DFT results

At the r2SCAN+rVV10 level, Mg2Ba3Sb4 (C2/m) shows a L* (CIELAB colour) of 67, a CIELAB a* (+ red, − green) of 0.00, a b* of -4 and a CIELAB chroma C* of 4. At the r2SCAN+rVV10 shifted to the HSE06 gap level, CuRa2O2Cl (R-3m) shows an ordinary-ray index of refraction at a wavelength of 589 nm of 1.91 and a RI at 589 nm (along c) of 1.84. According to r2SCAN+rVV10, SnHg2Cs3Br9 (P-3m1) has a Sn 5p orbital occupancy per atom of 1.6, a Br 4p orbital occupancy per atom of 5.6 and a mean energy of the filled bromine 4p states measured from the Fermi level of -2.79 eV. According to r2SCAN, NpRbF6 (R-3) has a magnetic moment of 0.2 μB/atom. According to r2SCAN, InPuO6H2 (P-1) has a closest O–H contact distance of 0.97 Å, a closest Pu–O contact distance of 1.88 Å and a closest In–O contact distance of 2.08 Å. At the r2SCAN level, Au14MnSb (Amm2) shows a size of the spin moment per manganese atom with spin-orbit interaction included of 4.30 Bohr magnetons. At the r2SCAN+U+rVV10 level, Mn2HgTlCl8 (P-1) shows an energy above the convex hull of 120 meV/atom, a ρ_calc of 4.37 g/cm3 and a formation energy E_f calculated with spin–orbit coupling (SOC) of -1.117 eV atom⁻¹. At the r2SCAN+U level, WCaF5 (C2/c) shows a splitting between the top valence band and the next same-spin band of 0.24 eV. According to HSE06, C11H12CoN2O4 (P-1) has a calculated band gap of 4.5 eV. At the HSE06 level, LiAgAl2Te4 (I-4) shows a calculated band gap of 2.8 eV. According to r2SCAN, Mg2RuIn (Imm2) has an interband ε2 averaged over 800–2500 nm of 10. According to r2SCAN, CoNi2Al3 (P4/mmm) has a modulus of rigidity of 99.1 GPa, a Young's modulus of 251 GPa, a transverse contraction ratio of 0.26, a ρ_calc of 6.11 g/cm3, an inverse volume compressibility of 177 GPa and a universal anisotropy of 1.0.